Calculations on zirconium atom replacing molybdenum next to a missing sulfur atom in a free-standing 2H-MoS2 monolayer with rev-vdW-DF2 (remark: not checked against measurements) yield a formation energy when neutral (from hcp Zr, bcc Mo and α-S) of 2.37 eV.